First-principles data

Formula & System & Method & Remark & Ionization rate constant Kiz for Maxwellian electrons at Te = 2 eV [m³/s] & Ionization rate constant Kiz for Maxwellian electrons at Te = 3 eV [m³/s] & Ionization rate constant Kiz for Maxwellian electrons at Te = 5 eV [m³/s] & Ionization rate constant Kiz for Maxwellian electrons at Te = 10 eV [m³/s] \\
\hline
gaseous Hf(OH)4 & name: tetrahydroxohafnium & binary-encounter-Bethe (BEB) theory on Hartree-Fock orbitals with an ωB97M-V threshold & not checked against measurements; Hartree-Fock's electronic state may differ from DFT's & 1.3e-16 & 1.3e-15 & 1.1e-14 & 6.3e-14 \\
gaseous BH2 & name: boron dihydride & binary-encounter-Bethe (BEB) theory on Hartree-Fock orbitals with an ωB97M-V threshold & not checked against measurements & 1.6e-16 & 1e-15 & 5.5e-15 & 2.5e-14 \\
gaseous ScEtCl2 & name: dichloro(ethyl)scandium & binary-encounter-Bethe (BEB) theory on Hartree-Fock orbitals with an ωB97M-V threshold & not checked against measurements; Hartree-Fock's electronic state may differ from DFT's & 3.3e-16 & 2.9e-15 & 2e-14 & 1e-13 \\
gaseous TaH4 & name: tantalum tetrahydride & binary-encounter-Bethe (BEB) theory on Hartree-Fock orbitals with an ωB97M-V threshold & not checked against measurements; Hartree-Fock's electronic state may differ from DFT's & 3.2e-16 & 2.2e-15 & 1.3e-14 & 5.9e-14 \\
gaseous Si(OH)(OEt)3 & name: triethoxy(hydroxy)silane & binary-encounter-Bethe (BEB) theory on Hartree-Fock orbitals with an ωB97M-V threshold & not checked against measurements & 2.3e-16 & 2.5e-15 & 2.1e-14 & 1.3e-13 \\
gaseous GeF2Cl2 & name: dichlorodifluorogermane & binary-encounter-Bethe (BEB) theory on Hartree-Fock orbitals with an ωB97M-V threshold & not checked against measurements & 5.8e-17 & 7.8e-16 & 7.4e-15 & 5.1e-14 \\
gaseous SnCl2(CO) & name: carbonyldichlorotin & binary-encounter-Bethe (BEB) theory on Hartree-Fock orbitals with an ωB97M-V threshold & not checked against measurements & 3.1e-16 & 2.7e-15 & 1.8e-14 & 9.2e-14 \\
gaseous Ru(CO)4(PH3) & name: tetracarbonyl(phosphine)ruthenium & binary-encounter-Bethe (BEB) theory on Hartree-Fock orbitals with an ωB97M-V threshold & not checked against measurements; Hartree-Fock's electronic state may differ from DFT's & 6.6e-16 & 4.1e-15 & 2.3e-14 & 1.2e-13 \\
gaseous Rh(acac)(C2H4) & name: (acetylacetonato)(ethylene)rhodium & binary-encounter-Bethe (BEB) theory on Hartree-Fock orbitals with an ωB97M-V threshold & not checked against measurements; Hartree-Fock's electronic state may differ from DFT's & 1.1e-15 & 6.4e-15 & 3.5e-14 & 1.7e-13 \\
gaseous HfCl3(OSiH3) & name: trichloro(siloxo)hafnium & binary-encounter-Bethe (BEB) theory on Hartree-Fock orbitals with an ωB97M-V threshold & not checked against measurements; Hartree-Fock's electronic state may differ from DFT's & 1.9e-16 & 2.3e-15 & 1.9e-14 & 1.1e-13 \\
gaseous SiMe3(NMe2) & name: (dimethylamino)trimethylsilane (DMATMS) & binary-encounter-Bethe (BEB) theory on Hartree-Fock orbitals with an ωB97M-V threshold & not checked against measurements & 5.2e-16 & 3.8e-15 & 2.4e-14 & 1.3e-13 \\
gaseous IrHCl2 & name: dichlorohydridoiridium & binary-encounter-Bethe (BEB) theory on Hartree-Fock orbitals with an ωB97M-V threshold & not checked against measurements; Hartree-Fock's electronic state may differ from DFT's & 1.8e-16 & 1.8e-15 & 1.3e-14 & 7.5e-14 \\